Computed values

Compound & Space group & System & Method & Result \\
\hline
Nb2Fe3Pt3 & Pmmm, No. 47 & - & PBEsol+DMFT & long-time d-shell moment in the paramagnet (maximum over sites) 1.828 μB; largest instantaneous d-electron local moment 2.369 μB; m*/m_band 2.752 \\
Ti2In3 & P4/m, No. 83 & - & PBEsol+DMFT & long-time d-shell moment in the paramagnet (maximum over sites) 0.273 μB; largest instantaneous d-electron local moment 1.689 μB; m*/m_band 1.295 \\
VRh & P4/mmm, No. 123 & under +3.38% shear between [110] and [001] & PBEsol+DMFT & long-time d-shell moment in the paramagnet (maximum over sites) 0.398 μB; largest instantaneous d-electron local moment 1.922 μB; m*/m_band 1.370 \\
manganese disulfide & P63mc, No. 186 & -2.4% (0001) biaxial strain & PBEsol+DMFT & long-time d-shell moment in the paramagnet (maximum over sites) 2.704 μB; largest instantaneous d-electron local moment 3.023 μB \\
1T-vanadium disulfide & - & under 1.5 GPa pressure & PBEsol+DMFT & long-time d-shell moment in the paramagnet (maximum over sites) 0.332 μB; largest instantaneous d-electron local moment 1.816 μB; m*/m_band 1.340 \\
dicobalt carbide & Pnnm, No. 58 & - & PBEsol+DMFT & long-time d-shell moment in the paramagnet (maximum over sites) 0.221 μB; largest instantaneous d-electron local moment 1.452 μB; m*/m_band 1.518 \\
Zr2FeIr2CoAl2 & P-4m2, No. 115 & under uniaxial strain of +1% in the [001] direction & PBEsol+DMFT & long-time d-shell moment in the paramagnet (maximum over sites) 0.611 μB; largest instantaneous d-electron local moment 1.702 μB; m*/m_band 1.882 \\
TiMoFe & Imma, No. 74 & cell parameters taken from ScMoFe & PBEsol+DMFT & long-time d-shell moment in the paramagnet (maximum over sites) 0.559 μB; largest instantaneous d-electron local moment 1.918 μB; m*/m_band 1.469 \\
Mn3Pt5 & P2/m, No. 10 & -0.5% (001) biaxial strain & PBEsol+DMFT & long-time d-shell moment in the paramagnet (maximum over sites) 3.806 μB; largest instantaneous d-electron local moment 3.932 μB \\
Ruddlesden–Popper Sr3V2O7 & I4/mmm & at 4.5 GPa & PBEsol+DMFT & long-time d-shell moment in the paramagnet (maximum over sites) 0.430 μB; largest instantaneous d-electron local moment 1.573 μB; m*/m_band 1.683 \\
MnNi14Sn & P4/mmm, No. 123 & - & PBEsol+DMFT & long-time d-shell moment in the paramagnet (maximum over sites) 3.663 μB; largest instantaneous d-electron local moment 3.807 μB \\
Co3Ag4Cu & P2/m & +0.5% biaxial strain in the (001) plane & PBEsol+DMFT & long-time d-shell moment in the paramagnet (maximum over sites) 1.539 μB; largest instantaneous d-electron local moment 1.820 μB; m*/m_band 6.550 \\
ε-dititanium nitride & P42/mnm, No. 136 & - & PBEsol+DMFT & long-time d-shell moment in the paramagnet (maximum over sites) 0.112 μB; largest instantaneous d-electron local moment 1.562 μB; m*/m_band 1.185 \\
Ag5NiSn2 & R3m, No. 160 & - & PBEsol+DMFT & long-time d-shell moment in the paramagnet (maximum over sites) 0.105 μB; largest instantaneous d-electron local moment 0.943 μB; m*/m_band 1.212 \\
Mn3Sn2S2 & R-3m, No. 166 & - & PBEsol+DMFT & long-time d-shell moment in the paramagnet (maximum over sites) 2.036 μB; largest instantaneous d-electron local moment 2.638 μB \\
CoPt6Sn & P4/mmm & +2% biaxial strain in the (001) plane & PBEsol+DMFT & long-time d-shell moment in the paramagnet (maximum over sites) 1.807 μB; largest instantaneous d-electron local moment 1.974 μB \\